DFT results

We ran r²SCAN on the Sc2Cu3Si(10-10) surface (P6_3/mmc) (remark: on (10−10), next to Sc) and found that its barrier to splitting adsorbed H2 in r2SCAN is 0.01 eV and its transition-state energy for splitting H2 in r2SCAN is -0.21 eV. We ran r²SCAN on the Hf6In2N(10-10) surface (P-3m1) (remark: on (10−10), next to Hf) and found that its barrier to splitting adsorbed H2 in r2SCAN is 0.16 eV, its energy of H2's fragments side by side in r2SCAN is -1.48 eV and its transition-state energy for splitting H2 in r2SCAN is -0.17 eV. When the MgSc5N6(10-1) surface (C2/m) is calculated with r²SCAN (remark: on (10−1), next to N and Sc), the barrier to splitting adsorbed H2 in r2SCAN is 0.57 eV, the barrier to splitting gaseous H2 in r2SCAN is 0.499 eV and the transition-state energy for splitting H2 in r2SCAN is 0.50 eV. We ran r²SCAN on the (01-13) surface of Fe7Ni2 (P-3m1) (remark: on (01−13), next to Fe) and found that its barrier to splitting adsorbed H2 in r2SCAN is 0.01 eV, its energy of H2's fragments side by side in r2SCAN is -1.28 eV and its transition-state energy for splitting H2 in r2SCAN is -0.23 eV. We ran r²SCAN on the Sr2ZnSn3(10-14) surface (P6_3/mmc) (remark: on (10−14), next to Sr and Zn) and found that its barrier to splitting adsorbed H2 in r2SCAN is 0.27 eV, its barrier to splitting gaseous H2 in r2SCAN is 0.155 eV, its energy of H2's fragments side by side in r2SCAN is -0.38 eV and its transition-state energy for splitting H2 in r2SCAN is 0.16 eV. We ran r²SCAN on the Hf2Zn(001) surface (I4/mmm) (remark: on the Hf side of (001), next to Hf) and found that its barrier to splitting adsorbed H2 in r2SCAN is 0.18 eV, its energy of H2's fragments side by side in r2SCAN is -1.61 eV and its transition-state energy for splitting H2 in r2SCAN is -0.25 eV. When the HoTiGe(001) surface (P4/nmm) is calculated with r²SCAN (remark: on (001), next to Ge and Ho), the barrier to splitting adsorbed H2 in r2SCAN is 0.45 eV, the barrier to splitting gaseous H2 in r2SCAN is 0.36 eV and the transition-state energy for splitting H2 in r2SCAN is 0.36 eV. When the K3BiSe3(100) surface (P2_13) is calculated with r²SCAN (remark: on (100), next to Bi, K and Se), the barrier to splitting adsorbed H2 in r2SCAN is 1.64 eV, the barrier to splitting gaseous H2 in r2SCAN is 1.576 eV, the energy of H2's fragments side by side in r2SCAN is 1.47 eV and the transition-state energy for splitting H2 in r2SCAN is 1.58 eV.